15R-carborundum, 20 GPa by r²SCAN (remark: without LO-TO splitting) -> highest phonon wavenumber at q = 0 (without LO–TO splitting) 1025 cm⁻¹; vs experimental value: SiC (15R, R3m) at ambient pressure: highest zone-centre phonon 965 cm⁻¹ (Raman)
wolframite-type scandium orthotantalate, +1% strain applied along the [100] axis by r²SCAN (remark: without LO-TO splitting) -> highest phonon wavenumber at q = 0 (without LO–TO splitting) 827 cm⁻¹